Q: What does LDA give for ordered PbZr₀.₅Ti₀.₅O₃ [No. 25] (under uniaxial strain of -2% in the [001] direction) (remark: doubtful)?
A: The effective mass of electrons is 0.48 m₀.

Q: What does RPBE give for SnSi5C6 [P3m1]?
A: The effective mass of electrons is 0.42 m₀.

Q: What does PBE give for ordered SrTi₀.₅Hf₀.₅O₃ [No. 87] (remark: doubtful)?
A: The effective mass of electrons is 0.83 m₀.

Q: What does PBE give for BiSc₂GaN₄ [No. 12]?
A: The effective mass of electrons is 0.83 m₀.

Task: estimate the LDA result for MgCdZn₄O₆ [No. 156] (uniaxial ε_[11̄00] = +1.5%, ε_⊥ = 0) (remark: doubtful: the gap is so narrow that the bands may be inverted).
Answer: effective mass of electrons 0.13 m₀

Task: estimate the PBE+D3 result for an ultrathin sheet of Bi₃SbS₃Te₃ (isotropic in-plane strain of +2%).
Answer: effective mass of electrons 0.11 m₀

Q: What does PBEsol give for gamma-Ca2SiO4 [Pnma] (-1.5% biaxial strain in the (001) plane)?
A: The effective mass of electrons is 0.55 m₀.

Task: estimate the GFN1-xTB (tight binding) result for MoSSe [No. 187] (+1% isotropic strain within the (0001) plane) (remark: doubtful: it relaxed to a cell whose proportions differ from the given one's by over 8%).
Answer: effective mass of electrons 0.80 m₀

Q: What does r²SCAN+SOC give for YSc2AlN4 [I4/mmm]?
A: The effective mass of electrons is 0.30 m₀.

Q: What does GFN1-xTB (tight binding) give for ordered MoS₀.₅Se₁.₅ [No. 164] (remark: doubtful: it relaxed to a cell whose proportions differ from the given one's by over 8%)?
A: The effective mass of electrons is 1.03 m₀.

Task: estimate the PBEsol result for ordered Sc₀.₅Al₀.₅N [No. 33] (-2.25% isotropic strain within the (100) plane) (remark: doubtful).
Answer: effective mass of electrons 0.94 m₀

Q: What does LAK give for ordered In₀.₂Al₀.₈N [No. 160]?
A: The effective mass of electrons is 0.36 m₀.

Task: estimate the mBJ result for YAlGa₂N₄ [No. 82] (under uniaxial strain of +0.8% in the [001] direction).
Answer: effective mass of electrons 0.32 m₀

Task: estimate the r²SCAN result for NaY2FeO6 [R-3] (+3% uniaxial strain along [0001], other dimensions held).
Answer: effective mass of electrons 2.03 m₀

Task: estimate the PBE result for NaYZr2O6 [Amm2] (at 3 GPa).
Answer: effective mass of electrons 0.49 m₀

Task: estimate the LDA result for BaSrH4 [P4/mmm] (remark: doubtful: the gap is so narrow that the bands may be inverted).
Answer: effective mass of electrons 0.39 m₀

Task: estimate the r²SCAN result for ordered In₀.₂₅Ga₀.₇₅Se [No. 156] (-0.5% isotropic strain within the (0001) plane).
Answer: effective mass of electrons 0.13 m₀

Q: What does optB88-vdW give for Y₃InGa₂N₆ [No. 156]?
A: The effective mass of electrons is 0.19 m₀.

Task: estimate the GLLB-SC result for antimony(III) iodide [No. 173] (uniaxial ε_[112̄0] = -3.6%, ε_⊥ = 0).
Answer: effective mass of electrons 0.46 m₀

Q: What does r²SCAN+D3(BJ) give for In3GaSe4 [P3m1] (+0.5% uniaxial strain along [0001])?
A: The effective mass of electrons is 0.12 m₀.

Q: What does PBEsol give for Mg₂TlAlBr₈ [No. 65]?
A: The effective mass of electrons is 0.49 m₀.

Task: estimate the LDA+U result for ordered SrZr₀.₅Ti₀.₅O₃ [No. 38] (at 2 GPa) (remark: doubtful).
Answer: effective mass of electrons 2.75 m₀

Q: What does PBEsol give for La₂ScInO₆ [No. 225]?
A: The effective mass of electrons is 0.70 m₀.

Q: What does GLLB-SC give for InGaSSe [P3m1] (+3% biaxial strain in the (0001) plane)?
A: The effective mass of electrons is 0.12 m₀.